- AlB2N2P in I-4m2, tetragonal, uniaxial strain ε = +3% along [110]: DFT-PBEsol (remark: doubtful) lattice thermal conductivity along the c axis at 300 K 28.06 W/(m K)